Calculated properties

Task: estimate the LDA (VWN) result for 1T-TiSe2.
Answer: density of states within about 0.2 eV of the Fermi level 0.329 states/eV per atom and mean Fermi velocity 4.254 10⁵ m/s

Task: estimate the DFT (LDA) result for TiPtS2Se2 [P3m1].
Answer: density of states within about 0.2 eV of the Fermi level 0.374 states/eV per atom

Task: estimate the DFT-r2SCAN result for CrNiSe2 [P-3m1].
Answer: density of states within about 0.2 eV of the Fermi level 0.296 states/eV per atom, spin polarisation near the Fermi level 97.62 % and largest spin moment on one atom 3.001 μB

Q: What does DFT-PBE give for TiPdZn2 [P4/mmm] (in the unit cell of TiNiZn2)?
A: The density of states within about 0.2 eV of the Fermi level is 0.737 states/eV per atom and the mean Fermi velocity is 3.764 10⁵ m/s.

Task: estimate the WC result for TiWC2 [R-3m].
Answer: density of states within about 0.2 eV of the Fermi level 0.342 states/eV per atom

Task: estimate the revPBE result for rock-salt YS [Fm-3m] (on the lattice of ErS).
Answer: density of states within about 0.2 eV of the Fermi level 0.460 states/eV per atom and mean Fermi velocity 8.691 10⁵ m/s

Q: What does DFT-r2SCAN give for TaWCN [Pmm2]?
A: The density of states within about 0.2 eV of the Fermi level is 0.110 states/eV per atom.

Task: estimate the DFT-PBEsol result for NiAg2Cu4 [I4mm] (at 12 GPa).
Answer: density of states within about 0.2 eV of the Fermi level 0.334 states/eV per atom

Q: What does DFT-PBEsol give for NbWGeSi3 [Cm]?
A: The density of states within about 0.2 eV of the Fermi level is 0.260 states/eV per atom.

Task: estimate the DFT-r2SCAN result for ordered Sn0.5Ge0.4Si0.1 [Cm] (uniaxially strained by +3% along [010], zero transverse strain).
Answer: density of states within about 0.2 eV of the Fermi level 0.047 states/eV per atom, energy relative to the unstrained cell 7.723 meV/atom and uniaxial stress, positive in tension 2.949 GPa

Task: estimate the DFT-r2SCAN result for Ni4PtSi3 [R3].
Answer: density of states within about 0.2 eV of the Fermi level 0.455 states/eV per atom

Task: estimate the DFT-PBEsol result for LaIr3Ge2 [P6/mmm].
Answer: density of states within about 0.2 eV of the Fermi level 0.341 states/eV per atom

Task: estimate the DFT-PBE result for Nb2CoFeS2 [Pm] (on the lattice of Nb2CoAlS2).
Answer: density of states within about 0.2 eV of the Fermi level 0.857 states/eV per atom, spin polarisation near the Fermi level -11.75 % and largest spin moment on one atom 2.505 μB

Task: estimate the PW91 result for L12 Pt3Fe [Pm-3m] (remark: not the ground state).
Answer: density of states within about 0.2 eV of the Fermi level 1.070 states/eV per atom, mean Fermi velocity 3.001 10⁵ m/s, spin polarisation near the Fermi level -37.96 % and largest spin moment on one atom 3.168 μB
When Pt3Fe (Pm-3m) is measured, the ordered moment is 3.3 μB (Cu3Au type, for Fe, atomically ordered, neutron diffraction).

Q: What does r2SCAN+rVV10 give for CdGa2Sb2 [Cmmm] (in the unit cell of CdGa2Bi2)?
A: The density of states within about 0.2 eV of the Fermi level is 0.466 states/eV per atom.

Task: estimate the DFT-PBEsol result for ordered Mo0.5W0.5N [P4/mmm] (in the unit cell of ZrWN2).
Answer: density of states within about 0.2 eV of the Fermi level 0.767 states/eV per atom and mean Fermi velocity 5.072 10⁵ m/s